Computed values

Sr<sub>3</sub>ZnPtO<sub>6</sub> in R-3c | DFT-HSE06 | ε<sub>inf</sub> 4.11 | index of refraction (n) 2.03 | birefringence magnitude 0.139 | reflectivity below the band gap 0.115 | electronic part of the polarisability (α<sub>el</sub>) 18.2 Å³ per formula unit
MgGe(BO<sub>3</sub>)<sub>2</sub> in R-3 | DFT-HSE06 | ε<sub>inf</sub> 3.09 | index of refraction (n) 1.76 | birefringence magnitude 0.119 | reflectivity below the band gap 0.076 | electronic part of the polarisability (α<sub>el</sub>) 8.52 Å³ per formula unit
Mg<sub>2</sub>CdZn<sub>2</sub>Se<sub>5</sub> in Imm2 | DFT-HSE06 | ε<sub>inf</sub> 5.26 | index of refraction (n) 2.29 | birefringence magnitude 0.017 | reflectivity below the band gap 0.154 | electronic part of the polarisability (α<sub>el</sub>) 35.0 Å³ per formula unit
Y<sub>3</sub>Ge<sub>6</sub>N<sub>11</sub> in P4bm | DFT-r2SCAN (remark: has imaginary modes) | ε<sub>inf</sub> 5.35 | index of refraction (n) 2.31 | birefringence magnitude 0.009 | reflectivity below the band gap 0.157 | electronic part of the polarisability (α<sub>el</sub>) 38.0 Å³ per formula unit | wavenumber of the highest-lying longitudinal polar phonon 1046 cm-1
Rb<sub>2</sub>C<sub>6</sub>O<sub>4</sub>Br<sub>2</sub>·2H<sub>2</sub>O in P2<sub>1</sub>/c | r2SCAN and r2SCAN+rVV10 | ε<sub>inf</sub> 3.04 | ionic permittivity 2.39 | index of refraction (n) 1.74 | birefringence magnitude 0.230 | reflectivity below the band gap 0.073 | electronic part of the polarisability (α<sub>el</sub>) 26.5 Å³ per formula unit
Ag<sub>3</sub>In(PO<sub>4</sub>)<sub>2</sub> in C2/m | DFT-HSE06 | ε<sub>inf</sub> 3.38 | index of refraction (n) 1.84 | birefringence magnitude 0.033 | reflectivity below the band gap 0.087 | electronic part of the polarisability (α<sub>el</sub>) 18.7 Å³ per formula unit
Zn<sub>2</sub>In<sub>2</sub>O<sub>5</sub> in P6<sub>3</sub>/mmc | DFT-r2SCAN | ε<sub>inf</sub> 4.46 | ionic permittivity 9.42 | index of refraction (n) 2.11 | birefringence magnitude 0.037 | reflectivity below the band gap 0.128 | electronic part of the polarisability (α<sub>el</sub>) 14.8 Å³ per formula unit [observed: Zn2In2O5 (phase not stated): refractive index = 2.4 (film, approximate value)]
Ca<sub>2</sub>CuScO<sub>3</sub>Se in P4/nmm | DFT-HSE06 | ε<sub>inf</sub> 4.84 | index of refraction (n) 2.20 | birefringence magnitude 0.096 | reflectivity below the band gap 0.141 | electronic part of the polarisability (α<sub>el</sub>) 16.1 Å³ per formula unit